DFT results

Zr$_4$N$_3$Cl$_2$ in P-3m1 was studied in r2SCAN+D4, where its density equals 5.81 g/cm3, its formation energy ΔE$_{cp}$ relative to the most competing phases equals 41 meV per atom and its electronic DOS g(E$_F$) equals 0.37 per eV per atom.
Within DFT-r2SCAN, Co4Ni3Cu in P-6m2 is found to have a density of 9.18 g/cm3, a formation energy ΔE$_{cp}$ relative to the most competing phases of 74 meV per atom, a cohesive energy (E$_{coh}$) of 4.54 eV atom⁻¹ and an electronic DOS g(E$_F$) of 0.80 per eV per atom.
SrDyAuTe$_3$ in Pnma was studied in r2SCAN+rVV10, where its density equals 7.63 g/cm3.
Within r2SCAN+rVV10, Sr$_2$Mg$_2$CrH$_8$ in R-3m is found to have a density of 2.86 g/cm3, a formation energy ΔE$_{cp}$ relative to the most competing phases of 162 meV per atom and a cohesive energy (E$_{coh}$) of 2.61 eV atom⁻¹.
Within DFT-r2SCAN, Rb3MgTiBr9 in P3m1 is found to have a density of 3.81 g/cm3, a formation energy ΔE$_{cp}$ relative to the most competing phases of 56 meV per atom and a cohesive energy (E$_{coh}$) of 3.17 eV atom⁻¹.
NaCl-type thulium nitride was studied in r2SCAN+rVV10, where its density equals 11.15 g/cm3. In the lab, TmN (Fm-3m) shows a density of 10.84 g/cm³ (NaCl type).
B3ON2H in Cm was studied in r2SCAN+rVV10, where its density equals 1.92 g/cm3, its formation energy ΔE$_{cp}$ relative to the most competing phases equals 65 meV per atom and its cohesive energy (E$_{coh}$) equals 6.18 eV atom⁻¹.
Within r2SCAN+rVV10, PbSi2Se2 in P-3m1 is found to have a density of 5.44 g/cm3, a formation energy ΔE$_{cp}$ relative to the most competing phases of 170 meV per atom and a cohesive energy (E$_{coh}$) of 3.89 eV atom⁻¹.
Within r2SCAN+U, Cs$_2$Ni(O$_2$)$_2$ in Immm is found to have a density of 3.93 g/cm3.
tricopper antimonide (Cu$_3$Sb) in P6$_3$/mmc was studied in DFT-r2SCAN, where its density equals 8.90 g/cm3, its formation energy ΔE$_{cp}$ relative to the most competing phases equals 89 meV per atom, its cohesive energy (E$_{coh}$) equals 3.47 eV atom⁻¹ and its electronic DOS g(E$_F$) equals 0.24 per eV per atom.
Within DFT-r2SCAN, Na$_4$NbO$_4$ in I-42m is found to have a density of 2.81 g/cm3, a formation energy ΔE$_{cp}$ relative to the most competing phases of 229 meV per atom, a cohesive energy (E$_{coh}$) of 4.39 eV atom⁻¹ and an electronic DOS g(E$_F$) of 0.17 per eV per atom.
Within rev-vdW-DF2, SbAs$_9$Cl$_{26}$ in P-1 is found to have a density of 2.73 g/cm3 and a formation energy ΔE$_{cp}$ relative to the most competing phases of 56 meV per atom.
GaBP$_2$ in P-4m2 was studied in DFT-r2SCAN, where its density equals 3.78 g/cm3, its formation energy ΔE$_{cp}$ relative to the most competing phases equals 234 meV per atom and its cohesive energy (E$_{coh}$) equals 4.22 eV atom⁻¹.
Within DFT-PBEsol, HfTa$_6$Al in Pm-3 is found to have a density of 15.03 g/cm3, a formation energy ΔE$_{cp}$ relative to the most competing phases of 93 meV per atom and an electronic DOS g(E$_F$) of 1.00 per eV per atom.
NiCuBe$_2$ in Fm-3m was studied in r2SCAN+rVV10, where its density equals 6.43 g/cm3, its formation energy ΔE$_{cp}$ relative to the most competing phases equals 26 meV per atom, its cohesive energy (E$_{coh}$) equals 4.46 eV atom⁻¹ and its electronic DOS g(E$_F$) equals 0.36 per eV per atom.
Within DFT-r2SCAN, In$_2$BiTe in P4/mmm is found to have a density of 7.74 g/cm3, a formation energy ΔE$_{cp}$ relative to the most competing phases of 79 meV per atom, a cohesive energy (E$_{coh}$) of 2.54 eV atom⁻¹ and an electronic DOS g(E$_F$) of 0.37 per eV per atom.
Within DFT-r2SCAN, TiP-type HfP in P63/mmc is found to have a density of 9.69 g/cm3, a formation energy ΔE$_{cp}$ relative to the most competing phases of -151 meV per atom, a cohesive energy (E$_{coh}$) of 6.31 eV atom⁻¹ and an electronic DOS g(E$_F$) of 0.27 per eV per atom. Measurements on HfP (P63/mmc) find a density of 9.78 g/cm³ (X-ray).
Nb2MnCo2NiSb3 in Imm2 was studied in DFT-r2SCAN, where its density equals 8.30 g/cm3, its formation energy ΔE$_{cp}$ relative to the most competing phases equals 51 meV per atom, its cohesive energy (E$_{coh}$) equals 4.52 eV atom⁻¹ and its electronic DOS g(E$_F$) equals 0.58 per eV per atom.
NiPb$_2$ in P4$_2$/mnm was studied in DFT-PBEsol, where its density equals 11.01 g/cm3, its formation energy ΔE$_{cp}$ relative to the most competing phases equals 102 meV per atom and its electronic DOS g(E$_F$) equals 0.52 per eV per atom.
Within DFT-r2SCAN, Li2Ca3Pr3Zn4 in P4/mmm is found to have a density of 4.18 g/cm3, a formation energy ΔE$_{cp}$ relative to the most competing phases of 18 meV per atom and an electronic DOS g(E$_F$) of 0.67 per eV per atom.
Within r2SCAN+U, V$_2$Mo$_2$O$_{11}$ in Pmn2$_1$ is found to have a density of 3.88 g/cm3 and a formation energy ΔE$_{cp}$ relative to the most competing phases of 30 meV per atom.
Within DFT-r2SCAN, In$_2$Ga$_3$O$_7$ in C2/m is found to have a density of 6.45 g/cm3, a formation energy ΔE$_{cp}$ relative to the most competing phases of 52 meV per atom and a cohesive energy (E$_{coh}$) of 4.66 eV atom⁻¹.
calcium peroxide (CaO$_2$) in I4/mmm was studied in r2SCAN+rVV10, where its density equals 3.39 g/cm3, its formation energy ΔE$_{cp}$ relative to the most competing phases equals 76 meV per atom and its cohesive energy (E$_{coh}$) equals 4.79 eV atom⁻¹. Measurements on it find a density of 3.23 g/cm³.
Ca$_2$CdTe$_3$ in P-3m1 was studied in DFT-r2SCAN, where its density equals 5.12 g/cm3 and its cohesive energy (E$_{coh}$) equals 3.40 eV atom⁻¹.
La2Y5Ac4ScO18 in P21/c was studied in DFT-r2SCAN, where its density equals 7.04 g/cm3, its formation energy ΔE$_{cp}$ relative to the most competing phases equals 17 meV per atom and its cohesive energy (E$_{coh}$) equals 7.01 eV atom⁻¹.
Cs4SnO4 in C2/c was studied in DFT-r2SCAN, where its density equals 5.00 g/cm3, its formation energy ΔE$_{cp}$ relative to the most competing phases equals -81 meV per atom and its cohesive energy (E$_{coh}$) equals 3.55 eV atom⁻¹.
β-tantalum oxynitride was studied in DFT-r2SCAN, where its density equals 10.95 g/cm3, its formation energy ΔE$_{cp}$ relative to the most competing phases equals -55 meV per atom and its cohesive energy (E$_{coh}$) equals 7.34 eV atom⁻¹.
Cs2AgSbTe4 in Fddd was studied in r2SCAN+rVV10, where its density equals 5.28 g/cm3, its formation energy ΔE$_{cp}$ relative to the most competing phases equals 48 meV per atom and its cohesive energy (E$_{coh}$) equals 2.78 eV atom⁻¹.
Zn2HfSnN4 in P21 was studied in DFT-r2SCAN, where its density equals 7.48 g/cm3 and its cohesive energy (E$_{coh}$) equals 4.56 eV atom⁻¹.
Within r2SCAN+U, scheelite-type praseodymium orthovanadate is found to have a density of 5.39 g/cm3 and a formation energy ΔE$_{cp}$ relative to the most competing phases of 16 meV per atom. In experiments on PrVO4 (I41/amd), the density is 4820 kg/m³.
Al$_9$O$_{12}$(NO$_2$)F$_2$ in P-1 was studied in r2SCAN+rVV10, where its density equals 3.52 g/cm3, its formation energy ΔE$_{cp}$ relative to the most competing phases equals 50 meV per atom and its cohesive energy (E$_{coh}$) equals 6.15 eV atom⁻¹.
LiPd2Ga in I4/mmm was studied in DFT-r2SCAN, where its density equals 8.89 g/cm3, its cohesive energy (E$_{coh}$) equals 3.86 eV atom⁻¹ and its electronic DOS g(E$_F$) equals 0.217 per eV per atom.